Simulation summary

- HfTiSi2O8 (space group I-4m2), +1.2% biaxial strain in the (001) plane: PBEsol orientationally averaged effective hole mass (harmonic average) 2.216 m_e
- GaAlScN3 (space group Cm): PBEsol (remark: doubtful) orientationally averaged effective hole mass (harmonic average) 2.409 m_e
- ordered Sn0.25Si0.75O2 (space group Cmmm): LDA orientationally averaged effective hole mass (harmonic average) 1.389 m_e
- ordered In0.5Al1.5O3 (space group R3), +2.4% equibiaxial strain in (0001): PBEsol (remark: doubtful) orientationally averaged effective hole mass (harmonic average) 1.748 m_e, energy relative to the unstrained structure 15.87 meV/atom
- TiSi3O8 (space group P3m1), +4.5% biaxial strain in the (10-10) plane, other dimensions held: GLLB-SC orientationally averaged effective hole mass (harmonic average) 1.819 m_e
- LaYTe3 (space group P3m1): PBEsol orientationally averaged effective hole mass (harmonic average) 0.218 m_e, Voigt–Reuss–Hill shear modulus 10.04 GPa, aggregate Young's modulus Y (VRH) 27.97 GPa, single-crystal elastic constant C11 56.33 GPa, single-crystal elastic constant C12 43.44 GPa
- CaPb2I6 (space group P3m1): PBE+D3(BJ) orientationally averaged effective hole mass (harmonic average) 0.914 m_e
- ordered W0.5Mo0.5Se2 (space group P-6m2): r²SCAN orientationally averaged effective hole mass (harmonic average) 0.829 m_e